{"compound": "monoclinic Cu(CO2)(BF4)", "space_group": "C2, monoclinic", "method": "r2SCAN+U+rVV10", "density [g/cm³]": 2.33, "ΔE vs. competing phases [meV atom⁻¹]": 84}
{"compound": "cubic lanthanum nickel telluride (La4NiTe4)", "space_group": "P-43m, cubic", "method": "DFT-r2SCAN", "density [g/cm³]": 6.64, "ΔE vs. competing phases [meV atom⁻¹]": 78, "E_coh [eV per atom]": 4.83, "DOS(E_F) [per eV per atom]": 0.60}
{"compound": "tetragonal silver indium gallium telluride (Ag2InGaTe4)", "space_group": "I-4, tetragonal", "method": "r2SCAN+rVV10", "density [g/cm³]": 5.95, "ΔE vs. competing phases [meV atom⁻¹]": 2, "E_coh [eV per atom]": 3.07}
{"compound": "monoclinic cesium mercury aluminum selenide (CsHgAlSe3)", "space_group": "P2_1/c, monoclinic", "method": "DFT-r2SCAN", "density [g/cm³]": 4.88, "ΔE vs. competing phases [meV atom⁻¹]": 41, "E_coh [eV per atom]": 3.03}